{"formula": "orthorhombic NaLaPb2O6", "sg": "Amm2, No. 38", "xc": "DFT (PBE)", "remark": "doubtful", "density of states within about 0.2 eV of the Fermi level [states/eV per atom]": 0.038}
{"formula": "orthorhombic ZrVSiGe", "sg": "Pmm2, No. 25", "case": "at 10 GPa", "xc": "PW91", "density of states within about 0.2 eV of the Fermi level [states/eV per atom]": 0.519}
{"formula": "bcc Au", "xc": "WC", "remark": "doubtful", "density of states within about 0.2 eV of the Fermi level [states/eV per atom]": 0.286}
{"formula": "monoclinic Pt2Co2SiGe3", "sg": "Pm, No. 6", "xc": "AM05", "density of states within about 0.2 eV of the Fermi level [states/eV per atom]": 0.230}
{"formula": "rhombohedral Na2Br3", "sg": "R-3c, No. 167", "xc": "optB88-vdW", "density of states within about 0.2 eV of the Fermi level [states/eV per atom]": 0.796}
{"formula": "AuAlSSe", "sg": "Pmn21", "xc": "r2SCAN meta-GGA", "density of states within about 0.2 eV of the Fermi level [states/eV per atom]": 0.174}
{"formula": "WC-type NbN", "sg": "P-6m2, No. 187", "case": "at 10 GPa", "xc": "DFT (PBE)", "density of states within about 0.2 eV of the Fermi level [states/eV per atom]": 0.114}
{"formula": "trigonal InBP2", "sg": "P-3m1, No. 164", "case": "at the lattice parameters of ScBP2", "xc": "DFT-LDA", "density of states within about 0.2 eV of the Fermi level [states/eV per atom]": 0.352}
{"formula": "tetragonal RhPb2", "sg": "I4/mcm, No. 140", "xc": "DFT (PBEsol)", "density of states within about 0.2 eV of the Fermi level [states/eV per atom]": 0.550}
{"formula": "rhombohedral Ga4NAs3", "sg": "R3m, No. 160", "xc": "DFT (PBEsol)", "density of states within about 0.2 eV of the Fermi level [states/eV per atom]": 0.080}
{"formula": "tetragonal PdNiGeSi", "sg": "P4mm, No. 99", "case": "(100) biaxial strain, ε = -0.8%", "xc": "DFT (PBE)", "density of states within about 0.2 eV of the Fermi level [states/eV per atom]": 0.309, "energy relative to the unstrained cell [meV/atom]": 0.241, "mean in-plane stress, positive in tension [GPa]": -0.718}
{"formula": "CrSeTe", "sg": "P3m1", "case": "+0.75% shear strain between [0001] and [11-20]", "xc": "DFT (PBEsol)", "density of states within about 0.2 eV of the Fermi level [states/eV per atom]": 0.521, "mean Fermi velocity [10⁵ m/s]": 4.372, "spin polarisation near the Fermi level [%]": 55.35, "largest spin moment on one atom [μB]": 2.460}
{"formula": "Cu3Au-type ScPt3", "xc": "r2SCAN meta-GGA", "density of states within about 0.2 eV of the Fermi level [states/eV per atom]": 0.640, "mean Fermi velocity [10⁵ m/s]": 4.151}
{"formula": "hexagonal La3ScGe3", "sg": "P-6m2, No. 187", "xc": "DFT (PBE)", "remark": "doubtful", "density of states within about 0.2 eV of the Fermi level [states/eV per atom]": 0.326}
{"formula": "cubic PtSi", "sg": "P2_13, No. 198", "xc": "DFT (PBE)", "density of states within about 0.2 eV of the Fermi level [states/eV per atom]": 0.268}
{"formula": "MnP-type WP", "case": "-1% axial strain in the [100] direction", "xc": "DFT-LDA", "density of states within about 0.2 eV of the Fermi level [states/eV per atom]": 0.414}
{"formula": "HfAu2", "sg": "I4/mmm", "xc": "DFT (PBEsol)", "density of states within about 0.2 eV of the Fermi level [states/eV per atom]": 0.480, "mean Fermi velocity [10⁵ m/s]": 3.012, "melting point [K]": 1821}
{"formula": "MoReS4", "case": "sheet, +6% biaxial strain in its plane", "xc": "MS2", "density of states within about 0.2 eV of the Fermi level [states/eV per atom]": 0.514}
{"formula": "rhombohedral TiNbC2", "sg": "R-3m, No. 166", "xc": "r2SCAN meta-GGA", "density of states within about 0.2 eV of the Fermi level [states/eV per atom]": 0.289}
{"formula": "tetragonal AuTlO2", "sg": "P4mm, No. 99", "xc": "rev-vdW-DF2", "density of states within about 0.2 eV of the Fermi level [states/eV per atom]": 0.726, "mean Fermi velocity [10⁵ m/s]": 3.614}
{"formula": "orthorhombic RuFeNiSi6", "sg": "Imm2, No. 44", "xc": "DFT (PBEsol)", "density of states within about 0.2 eV of the Fermi level [states/eV per atom]": 0.343}
{"formula": "ZrTiN2", "sg": "P-6m2", "case": "+1.5% biaxial strain in the (0001) plane", "xc": "DFT (PBE)", "density of states within about 0.2 eV of the Fermi level [states/eV per atom]": 0.260}
{"formula": "AuSn8Sb", "sg": "C222", "case": "+2.25% biaxial strain in the (001) plane, other dimensions held", "xc": "r2SCAN meta-GGA", "density of states within about 0.2 eV of the Fermi level [states/eV per atom]": 0.457, "energy relative to the unstrained cell [meV/atom]": 9.298, "mean in-plane stress, positive in tension [GPa]": 2.293}
{"formula": "orthorhombic TaInF5", "sg": "Immm, No. 71", "xc": "DFT-LDA", "remark": "doubtful", "density of states within about 0.2 eV of the Fermi level [states/eV per atom]": 0.488}
{"formula": "alpha-Ti", "sg": "P6_3/mmc, No. 194", "case": "(0001) biaxial strain, ε = +2.4%", "xc": "revTPSS", "density of states within about 0.2 eV of the Fermi level [states/eV per atom]": 1.027, "energy relative to the unstrained cell [meV/atom]": 10.74, "mean in-plane stress, positive in tension [GPa]": 4.883}
{"formula": "orthorhombic In2GaNAs2", "sg": "Imm2, No. 44", "xc": "DFT-LDA", "density of states within about 0.2 eV of the Fermi level [states/eV per atom]": 0.105}
{"formula": "hexagonal WPtS2Te2", "sg": "P-6m2, No. 187", "xc": "PBE+D3(BJ)", "density of states within about 0.2 eV of the Fermi level [states/eV per atom]": 0.549}
{"formula": "perovskite-type YRh3B", "sg": "Pm-3m", "xc": "DFT (PBE)", "density of states within about 0.2 eV of the Fermi level [states/eV per atom]": 0.720, "Drude plasma energy (mean over directions) [eV]": 3.708, "resistivity times mean free path, ρλ (mean over directions) [10⁻¹⁶ Ω m²]": 11.97}
{"formula": "monoclinic AuCu3Ge4", "sg": "P2/m, No. 10", "xc": "DFT (PBEsol)", "density of states within about 0.2 eV of the Fermi level [states/eV per atom]": 0.342}
{"formula": "hexagonal MoN", "sg": "P6_3/mmc, No. 194", "xc": "DFT (PBEsol)", "density of states within about 0.2 eV of the Fermi level [states/eV per atom]": 0.400}
{"formula": "monoclinic Re3Mn3Sn2", "sg": "Pm, No. 6", "xc": "DFT (PBE)", "density of states within about 0.2 eV of the Fermi level [states/eV per atom]": 0.680, "spin polarisation near the Fermi level [%]": -6.21, "largest spin moment on one atom [μB]": 3.072}
{"formula": "cubic BiSb", "sg": "F-43m, No. 216", "xc": "DFT (PBEsol)", "density of states within about 0.2 eV of the Fermi level [states/eV per atom]": 0.511, "energy relative to the R3m structure [meV/atom]": 331.4}